First-principles data

crystal; space group; system; observed; theory; remark; result
Al2Co5Mn; I4/mmm; -; -; r2SCAN; -; net spin moment 1.28 Bohr magnetons per atom
(10-14) Dy2SeS surface; R-3m; -; -; PET-MAD, on structures that it relaxed and DFT didn't; on (10−14), next to Dy; dissociative adsorption barrier of gas-phase N2 (MLIP, on MLIP-relaxed structures) 2.16 eV
ZnIrZr; Cmcm; -; -; r2SCAN; -; formation energy per atom -0.81 eV/atom
Li2O; Fm-3m; -; formation enthalpy = -597.9 kJ/mol (cubic, 298.15 K); r2SCAN; -; formation energy per atom -1.98 eV/atom
layered perovskite MnRb2F4; -; start: HSE06; -; G0W0 from HSE06; -; "HSE06+G0W0 band gap 7.33 eV; minimum spin-conserving direct band gap (HSE06+G0W0) 7.42 eV; CBM spin splitting ΔE_CBM (G₀W₀/HSE06) 0.00 eV; valence band edge spin splitting (HSE06+G0W0) 0.00 eV"
Sc2MgN; R-3m; no spin; -; r2SCAN; -; "density 3.01 g/cm^3; energy of cohesion 4.72 eV/atom; DOS at the Fermi level 0.647 per eV per atom"
(310) CaBaSb3 surface; Pnna; -; -; r2SCAN+rVV10; -; workfunction 3.53 eV
Ag2SrSiS4; I222; -; Ag2SrSiS4 (tetragonal, I-42m): band gap = 2.08 eV; G0W0 with spin-orbit coupling; -; calculated band gap 1.90 eV
V6PtGe; Pm-3; -; -; OFR2; -; net spin moment 0.00 Bohr magnetons per atom
(0001) Pd2Te3 surface; R-3m; -; -; RPBE; -; "*OH adsorption energy ΔE from RPBE 0.96 eV; *OOH adsorption energy ΔE from RPBE 4.20 eV; E_ads(OH) − E_ads(OOH) (RPBE) -3.235 eV"
(001) Pd6TaMg surface; P4/mmm; -; -; RPA, on RPBE's structures; -; "H adsorption energy (RPA) -0.26 eV; ΔE_ads of CO at the RPA level -1.01 eV; adsorption energy difference (H minus CO) in the random phase approximation 0.74 eV"
(010) SnHf3N surface; Cmcm; -; -; r2SCAN; -; workfunction 4.47 eV
1T-SiTe2; P-3m1; -; -; vdW-DF3-opt2; -; volume per atom 27.3 A^3/atom
(311) Pd3Ni8As4 surface; Fm-3m; treated as non-magnetic; -; r2SCAN; -; surface energy σ 1.59 J/m^2
Hg4MnTe4Se; I-4; -; -; r2SCAN+rVV10; -; formation energy per atom -0.24 eV/atom
(001) CdHgMg2Se4 surface; I-42m; -; -; r2SCAN; -; surface energy σ 0.56 J/m^2
NbRb3Se4; Pnma; -; -; r2SCAN+rVV10; -; "STH level depth 0.32 eV; self-trapping energy of the hole polaron 0.079 eV"
MoMg3O6; R-3; face: (0 1 2), atoms: as cut; -; a search for surface states (r2SCAN); -; calculated energy gap at the crystal face 1.92 eV
(10-19) Zr6N surface; P-3m1; -; -; r2SCAN; -; surface energy σ 1.97 J/m^2
TaCaO2N; Pmc2_1; -; -; r2SCAN (on a learned potential's structures, which DFT didn't relax again where its forces were small, with any size correction from that potential's own relaxations); -; diffusion barrier of oxygen vacancies along the easiest route 0.52 eV
Cu2SrSiS4; P3_121; -; -; r2SCAN; no self-trapped carrier was found; self-trapping energy of the hole polaron 0.00 eV
Yb3B5O12; Pmna; -; -; r2SCAN; -; "density 6.97 g/cm^3; energy relative to competing phases 0 meV atom⁻¹; energy of cohesion 6.55 eV/atom"
Ti3Si; P63/mmc; -; -; r2SCAN; -; "density 4.61 g/cm^3; energy relative to competing phases 59 meV atom⁻¹; energy of cohesion 5.16 eV/atom; DOS at the Fermi level 0.82 per eV per atom"
(213) SnFeAg2Se4 surface; I-4; -; -; r2SCAN; may be polar; surface energy σ 0.36 J/m^2
alpha′-Ga2S3; Cc; -; band gap = 3.4 eV, band gap = 3.2 eV, density = 3.77 g/cm³ (monoclinic, wurtzite superstructure); HSE06; -; "calculated minimum direct band gap 2.93 eV; calculated energy gap including spin-orbit interaction 2.92 eV; density 3.51 g/cm^3; energy relative to competing phases -27 meV atom⁻¹"
NiZnP2O7; P2_1/c; neutral oxygen vacancy (V_O); -; r2SCAN+U; -; M_tot(with vacancy) − M_tot(pristine) 0.00 μ_B
Pt2NbMg; Fm-3m; -; -; r2SCAN; -; volume per atom 16.4 A^3/atom
Mo2Nb3Ta4; P-1; -; -; r2SCAN; -; meta-GGA (r2SCAN) adsorption energy for *O -2.698 eV
SrLaNiRuO6; Pc; (111) surface; -; r2SCAN; -; surface energy σ 1.39 J/m^2
Li2WF6; P-31m; ion: F, by: vacancy, directions: 1; -; a search for hops corrected in HSE06 (with a learned potential, which alone relaxed some or all structures); -; HSE06 hybrid-functional diffusion barrier of fluorine vacancies along the easiest route 0.37 eV
(10-10) AlRh2Si2 surface; P-3m1; -; -; r2SCAN; -; surface energy σ 1.45 J/m^2
(20-21) GaAu2Mg surface; P6_3/mmc; -; -; r2SCAN; -; surface energy σ 1.04 J/m^2